Simulation summary

EAM (force field) run on tetragonal NiPdZr2 [No. 123] (remark: doubtful: it relaxed to a cell whose proportions differ from the given one's by over 8%) finished: elastic constant C44 = 69.63 GPa, Poisson's ratio (Hill average) = 0.364
PET-MAD-S 1.6 (machine-learned potential) run on Pb2Pd3As [R-3m] finished: elastic constant C44 = 5.45 GPa
MACE-MPA-0 (machine-learned potential) run on rhombohedral ZrMg2GeO6 [No. 146] finished: elastic constant C44 = 68.00 GPa, Poisson's ratio (Hill average) = 0.266, longitudinal speed of sound in a polycrystal = 7.145 km/s, transverse speed of sound in a polycrystal = 4.035 km/s, elastic Debye temperature = 600.8 K
r2SCAN+rVV10 run on WO3 [P4/nmm] finished: elastic constant C44 = 61.66 GPa, Poisson's ratio (Hill average) = 0.264, longitudinal speed of sound in a polycrystal = 6.728 km/s, transverse speed of sound in a polycrystal = 3.810 km/s, elastic Debye temperature = 525.2 K; vs measured: WO3 (phase not stated): Debye temperature = 380 K (1 to 55 K, calorimetric, heat capacity)
PET-OMAD-S (machine-learned potential) run on hexagonal TiSiC2 [No. 186], constrained to the HfSiC2 lattice finished: elastic constant C44 = 60.99 GPa
SevenNet-l3i5 (machine-learned potential) run on Cu2Mn2AsBi [P4mm] finished: elastic constant C44 = 17.98 GPa
PET-OMAD-S (machine-learned potential) run on GeSi4C5 [P3m1] finished: elastic constant C44 = 143.6 GPa
SevenNet-0 (machine-learned potential) run on rhombohedral Sn3Zr3N8 [No. 166] finished: elastic constant C44 = 62.51 GPa
GFN1-xTB (tight binding) run on trigonal ordered Sn0.875Si0.125 [No. 156] finished: elastic constant C44 = 13.92 GPa, Poisson's ratio (Hill average) = 0.360, Vickers hardness (empirical estimate) = 2.677 GPa, longitudinal speed of sound in a polycrystal = 3.847 km/s, transverse speed of sound in a polycrystal = 1.798 km/s, elastic Debye temperature = 188.8 K
PET-OMat-S+D3(BJ) (machine-learned potential) run on trigonal ordered InSe0.75S0.25 [No. 156] finished: elastic constant C44 = 9.59 GPa, Poisson's ratio (Hill average) = 0.277
MACE-MPA-0 (machine-learned potential) run on hexagonal Sn2InAg [No. 187] finished: elastic constant C44 = 12.87 GPa, Poisson's ratio (Hill average) = 0.413, longitudinal speed of sound in a polycrystal = 2.731 km/s, transverse speed of sound in a polycrystal = 1.050 km/s, elastic Debye temperature = 118.0 K
SevenNet-l3i5 (machine-learned potential) run on Mg3InGaO6 [R3m] finished: elastic constant C44 = 50.31 GPa, Poisson's ratio (Hill average) = 0.323, longitudinal speed of sound in a polycrystal = 6.685 km/s, transverse speed of sound in a polycrystal = 3.416 km/s, elastic Debye temperature = 495.2 K